ZrO₂(1̄11) (monoclinic, clean surface), ordered monolayer of the thiol C6HF5S (R-SH → RS* + H*, R = pentafluorophenyl, H* on a surface anion); rev-vdW-DF2 (remark: this kind of calculation missed its lab check); packing density with the lowest energy per molecule (out of 2.25 and 3.38): 2.25 molecules/nm²